Crystal; System; Method; Remark; Result
Sc in place of one Al atom in the top plane of the Al-terminated NiAl(100) surface; -; BEEF-vdW on rescaled rev-vdW-DF2 geometries; "the same calculation in rev-vdW-DF2 missed its lab check on pure metals; the clean slab may be magnetic"; substitutional energy of Sc at the Al site (μ_Sc and μ_Al from the pure solids) -0.79 eV
Mg in place of one Co atom 3.8 Å below the Co/Si-terminated CoSi2(110) surface; -; rev-vdW-DF2; this method missed its lab check on pure metals; Mg_Co defect formation energy (μ_Mg from solid Mg, μ_Co from ferromagnetic bulk Co) 3.18 eV
Si-terminated ZrSi2(021) surface with one Si atom at 5.3 Å depth replaced by Nb; axes c < a < b, Nb relaxes off the site; RPBE on rescaled rev-vdW-DF2 geometries; the same calculation in rev-vdW-DF2 missed its lab check on pure metals; substitutional energy of Nb at the Si site (μ_Nb and μ_Si from the pure solids) 2.41 eV
antimony in place of an tantalum atom in amorphous TaC; mean over sites; RPBE on r²SCAN geometries; "not checked against measurements; a learned potential made the glass"; E_sub (vs. bulk Sb and bulk Ta) 4.09 eV
potassium in place of an titanium atom in amorphous Ti35Al15N50; mean over sites; RPBE on r²SCAN geometries; "not checked against measurements; a learned potential made the glass"; E_sub (vs. bulk K and bulk Ti) 3.52 eV
one rhodium atom incorporated on the cobalt sublattice of CoAl at 2.1 Å below the Al/Co-terminated (110) face; -; BEEF-vdW on rescaled rev-vdW-DF2 geometries; the same calculation in rev-vdW-DF2 missed its lab check on pure metals; "Rh_Co defect formation energy (μ_Rh from solid Rh, μ_Co from ferromagnetic bulk Co) -0.82 eV; segregation energy relative to the equivalent site 4.1 Å below the surface (negative if this site is favored) -0.04 eV"
gold in place of an nickel atom in amorphous Ni55W45; mean over sites; RPBE on r²SCAN geometries; "not checked against measurements; a learned potential made the glass"; E_sub (vs. bulk Au and bulk Ni) 1.12 eV
Nb incorporated at one Ru lattice site in the surface plane of RuAl(110) with mixed Al–Ru termination; -; r²SCAN+rVV10 on rescaled rev-vdW-DF2 geometries; "the same calculation in rev-vdW-DF2 missed its lab check on pure metals; the slab may have a lower magnetic state"; "substitutional energy of Nb at the Ru site (μ_Nb and μ_Ru from the pure solids) -0.06 eV; segregation energy relative to the equivalent site 4.2 Å below the surface (negative if this site is favored) -0.54 eV"
In in place of one Mo atom 2.4 Å below the Si-terminated hexagonal MoSi2(10-11) surface; -; r²SCAN+rVV10 on rescaled rev-vdW-DF2 geometries; "the same calculation in rev-vdW-DF2 missed its lab check on pure metals; metastable, as a structure with a displaced host atom lies over 1 eV lower"; "formation energy of substitutional In at the Mo site relative to InH3(g) − 3/2 H2(g) and Mo(s) 2.16 eV; segregation energy relative to the equivalent site 4.6 Å below the surface (negative if this site is favored) -0.63 eV"
S on one N site 2.1 Å below the TiN(100) surface; -; BEEF-vdW on rescaled rev-vdW-DF2 geometries; the same calculation in rev-vdW-DF2 missed its lab check on pure metals; "substitution energy (S taken from gaseous H2S minus H2, N returned to gaseous NH3 minus 3/2 H2) 2.69 eV; segregation energy relative to the equivalent site 4.3 Å below the surface (negative if this site is favored) 0.27 eV"
substitutional Rh atom in the top layer of W(110); -; BEEF-vdW on rescaled rev-vdW-DF2 geometries; the same calculation in rev-vdW-DF2 missed its lab check on pure metals; "substitutional energy of Rh at the W site (μ_Rh and μ_W from the pure solids) -0.51 eV; segregation energy relative to the equivalent site 4.4 Å below the surface (negative if this site is favored) -1.36 eV"
Si-terminated TaSi2(10-12) surface with one Si atom at 0.4 Å depth replaced by Sc; -; r²SCAN+rVV10 on rescaled rev-vdW-DF2 geometries; the same calculation in rev-vdW-DF2 missed its lab check on pure metals; "substitutional energy of Sc at the Si site (μ_Sc and μ_Si from the pure solids) 0.00 eV; segregation energy relative to the equivalent site 4.2 Å below the surface (negative if this site is favored) -1.40 eV"
Si-terminated IrSi(011) surface with one Si atom at 1.5 Å depth replaced by Rh; axes b < a < c; BEEF-vdW on rescaled rev-vdW-DF2 geometries; "the same calculation in rev-vdW-DF2 missed its lab check on pure metals; a whole plane shifted sideways, so it may depend on the slab's size"; substitutional energy of Rh at the Si site (μ_Rh and μ_Si from the pure solids) 2.52 eV
S in place of one Si atom 5.4 Å below the Si-terminated C49-TiSi2(021) surface; axes a < c < b; RPBE on rescaled rev-vdW-DF2 geometries; "the same calculation in rev-vdW-DF2 missed its lab check on pure metals; the real surface would probably be partly covered by its own adatoms"; S_Si defect formation energy with chemical potentials from gas-phase H2S minus H2 for S and the elemental solid for Si 0.84 eV